Calculated properties

4H-silicon carbide (No. 186), vanadium incorporated on the Si sublattice next to F incorporated on the C sublattice, 4H polytype, charge +2, C1 symmetry, atom: the defect's F, with 2 Si and 1 V as neighbours by HSE06 at r²SCAN's lattice => ωE (stiffest axis, all other atoms clamped) 382 cm^-1
hexagonal lanthana (No. 164), Ti incorporated on the La sublattice, M_tot = 1 μ_B at q = 0, M_tot = 0 μ_B at q = -1, metastable state at q = -1 by HSE06 (remark: a lower electronic state was found; from an extrapolated curve; such values missed their lab check) => reorganization energy in charge state -1, from the optimized geometry of charge state 0 0.87 eV, mean number of phonons emitted (Huang–Rhys factor) on relaxing in charge state -1 from the charge 0 geometry 26
amorphous-phase Ga2O3, 12 O atoms (those within 4 Å of the defect) at an O vacancy (charge 0; the missing O was bonded to 3 Ga; nearest metals Ga at 1.4 Å, Ga at 1.5 Å, Ga at 2.8 Å, Ga at 3.2 Å and Ga at 3.3 Å) by r2SCAN (remark: not checked against measurements; a learned potential made the glass) => average O 1s XPS binding-energy shift (initial-state approximation, referenced to the same atoms without the defect) 0.12 eV
protonolysis reaction HfH3I(g) + H2(g) → HfH4(g) + HI(g) by collision-limit rate theory on ωB97M-V//ωB97X-D3(BJ) (remark: this method missed its lab check on rates; no saddle was found, and the real rate may be far lower) => log10 of the upper-bound bimolecular rate constant in cm³/(molecule·s) at 100 °C (high-pressure limit) -35.2, log10 of the upper-bound bimolecular rate constant in cm³/(molecule·s) at 200 °C (high-pressure limit) -29.6, log10 of the upper-bound bimolecular rate constant in cm³/(molecule·s) at 300 °C (high-pressure limit) -26.1, log10 of the upper-bound bimolecular rate constant in cm³/(molecule·s) at 400 °C (high-pressure limit) -23.5
fcc Au, Σ3 (111)[1-10] symmetric tilt GB, 0 K tensile test along the boundary normal without Poisson contraction, 12-site bicrystal, smallest width 2.9 Å, boundary separation 14 Å, cutoff energy 450 eV, strain referenced to the pristine bicrystal length, tensile positive by r2SCAN (remark: a rearranged structure's, as it has already given way in part) => normal stress under 12% tensile strain 9.0 GPa, normal stress under 15% tensile strain 9.5 GPa, normal stress under 18% tensile strain 11.7 GPa, normal stress under 18.75% tensile strain 10.2 GPa, normal stress under 19.5% tensile strain 10.1 GPa
clean GaAs(110), reaction Al(CH3)3(g) → Al(CH3)2* + CH3* (dissociative adsorption; Al(CH3)2 goes to the Ga atom and CH3 to the As atom) at two top atoms that face each other across a trough (bare Ga and bare As), 1.35 nm² cell by r²SCAN+rVV10 => Al–Ga distance for the bond formed in the reaction, in the product 2.45 angstrom, C–As distance for the bond formed in the reaction, in the product 1.97 angstrom
amorphous In-Ga-Zn-O (In:Ga:Zn = 1:1:4), In atom (bonded to 6 O at 2.13 to 2.34 Å), defect-free, melt-quenched sample 5 by HSE06 on r²SCAN geometries (remark: such values missed their lab check, which had only other elements; a learned potential made the glass) => ¹¹⁵In quadrupolar coupling constant C_Q -112 MHz
amorphous Si52N56H16 (a model of Si-rich SiN:H at 13 at.% H concentration), one NH3 molecule by rev-vdW-DF2 on r²SCAN+rVV10 geometries (remark: not checked against measurements; the glass is a bond-switching model; for the intact gas, which may also react with the glass) => energy of solution at the energetically preferred site (w.r.t. the free gas, negative means bound, median of 5 model cells) -0.51 eV
gaseous Co(CO)(NO)(thf)⁺, doublet, cation of: carbonyl(nitrosyl)(tetrahydrofuran)cobalt by ωB97X-D3(BJ) => energy of zero-point vibrations 3.640 eV
Ti substituting for Ru at the coincidence interface of RuAl(110) with Si-terminated 3C-SiC(111), one solute atom per 1.64 nm², matched at 13:20 surface cells, rotated by 16.1°, SiC strained by 0.8% and -1.3% by PBEsol (remark: the same calculation in r2SCAN missed its lab check; an idealized interface, with no sites tried inside the SiC) => Δ(2γ_int) per solute atom in the Rice-Wang model, solute on the RuAl fracture surface (negative = embrittling) -0.43 eV
SiH3Cl on Cl-precovered (5.7 nm⁻²) Ni-terminated δ-Ni2Si(100), b<a<c, 1.05 nm² surface supercell by RPBE//rev-vdW-DF2 (remark: the same calculation in rev-vdW-DF2 missed its lab check on clean surfaces; the layer rearranges into a higher form than its reference, and a lower one may exist; it may split as it lands) => ΔE_ads relative to the clean surface (positive = weaker adsorption) 0.61 eV
ferroelectric LN, Ag incorporated on the Li sublattice by r2SCAN => nearest-neighbor Ag-O distance (charge state 0) 2.18 angstrom, Δr(Ag) from the lattice site, q = 0 0.46 angstrom
silicon-I, Si-Sb pair (Si_i–Sb_Si), magnetic moment 0 μB in charge state +1 and 1 μB in charge state 0, metastable configuration in charge states +1 and 0 by DD-r²SCAN (remark: such values missed their lab check) => reorganization energy in charge state +1, from the optimized geometry of charge state 0 0.07 eV, mean number of phonons emitted (Huang–Rhys factor) on relaxing in charge state +1 from the charge 0 geometry 3.8, effective phonon energy at charge +1, +1/0 configuration coordinate 20 meV, reorganization energy in charge state 0, from the optimized geometry of charge state +1 0.07 eV, mean number of phonons emitted (Huang–Rhys factor) on relaxing in charge state 0 from the charge +1 geometry 3.6, effective phonon energy at charge 0, +1/0 configuration coordinate 20 meV
threefold-coordinated (sp²) amorphous BN, reaction B-N + HCl → B-Cl + H-N of one molecule with one B-N bond, attack on B bonded to 3 N, cleaving one typical 1.44 Å bond to N that links 3 B, at 110° and 119° to that bond by rev-vdW-DF2 on r²SCAN+rVV10 geometries (remark: not checked against measurements; the glass is a bond-switching model) => ΔE(free molecule + empty glass → pre-reaction complex) 0.30 eV
O2 adsorbed on the (0001) face of ruthenium after preadsorption of 1.9 C5H4CH3 groups per nm², 1.59 nm² surface supercell by RPBE//rev-vdW-DF2 (remark: the same calculation in rev-vdW-DF2 missed its lab check on clean surfaces; an adsorbed state may be short-lived) => E_ads (negative if bound) -1.52 eV
Ir (iridium) (No. 225), random distribution of Pd on the Ir sublattice, defect-to-lattice-site ratio 12.0:100 by PBEsol => typical nearest-neighbour Pd–Pd separation 2.72 angstrom, typical shortest Pd–Ir distance for each Pd atom 2.71 angstrom, typical nearest-neighbour Ir–Ir separation 2.68 angstrom